First-principles data

monoclinic hafnium dioxide, pair made of Hf-site Nb and a vacancy on the O sublattice, charge-state-specific ground-state geometry by DD-r2SCAN (remark: not checked against measurements) -> V_rel (q = +1, EF = VBM) -4.4 Å³, relaxation volume of the defect with charge +1, electron chemical potential at the CBM -3.2 Å³, change in formation energy per unit tensile biaxial strain in the (001) plane for charge state +1 with the Fermi level at the valence band maximum 102 meV/%, strain coefficient of the formation energy for uniaxial stress along [100], tension positive, charge state q = +1, EF = VBM 60 meV/%
diamond cubic Si (space group Fd-3m), Al on Si's site next to interstitial Cr, in its lowest form at each charge by HSE06 -> relaxation volume ΔV_rel of the 0 charge state 12.8 Å³, rate of change of formation energy with (001) in-plane biaxial tensile strain at charge 0 -98 meV/%, strain sensitivity of the defect formation energy under [110] uniaxial tensile stress, signed minimum over orientations (q = 0) -53 meV/%, strain sensitivity of the defect formation energy under [110] uniaxial tensile stress, signed maximum over orientations (q = 0) -39 meV/%
wurtzite GaN (space group P63mc), Mn on Ga's site next to a vacancy of Ga, in its lowest form at each charge by HSE06 (remark: the spin is unsure; not checked against measurements) -> V_rel (q = +1, EF = VBM) 1.5 Å³, relaxation volume of the defect with charge +1, electron chemical potential at the CBM 7.6 Å³, change in formation energy per unit tensile biaxial strain in the (001) plane for charge state +1 with the Fermi level at the valence band maximum -69 meV/%, dE_f/dε for uniaxial stress ∥ [100] (ε > 0 in tension, q = +1, EF = E_VBM, min. over orientations) -43 meV/%, formation energy change per unit tensile strain under [100] uniaxial stress, highest value over orientations, q = +1, EF at the valence band maximum 0 meV/%
alpha-aluminium oxide (space group R-3c), pair made of O-site C and Al-site Ge, charge-state-specific ground-state geometry by HSE06 (remark: not checked against measurements) -> V_rel (q = +1, EF = VBM) 6.8 Å³, relaxation volume of the defect with charge +1, electron chemical potential at the CBM 15.0 Å³
3C-SiC (space group F-43m), Pt on Si's site, in its lowest form at each charge by DD-r2SCAN (remark: not checked against measurements) -> V_rel (q = +1, EF = VBM) 6.0 Å³, relaxation volume of the defect with charge +1, electron chemical potential at the CBM 5.7 Å³, (dE_f/dε_∥)_min over orientations, (001) biaxial strain, tension positive, q = +1, EF = E_VBM -154 meV/%, largest (most positive) strain derivative of the formation energy among defect orientations, (001) biaxial tension, charge state +1, Fermi level at the valence band maximum -45 meV/%, dE_f/dε for uniaxial stress ∥ [110] (ε > 0 in tension, q = +1, EF = E_VBM, min. over orientations) -82 meV/%, formation energy change per unit tensile strain under [110] uniaxial stress, highest value over orientations, q = +1, EF at the valence band maximum -24 meV/%
α-quartz silicon dioxide (space group P3_221), pair made of O-site S and the F interstitial, charge-state-specific ground-state geometry by HSE06 (remark: not checked against measurements) -> relaxation volume ΔV_rel of the 0 charge state 40.3 Å³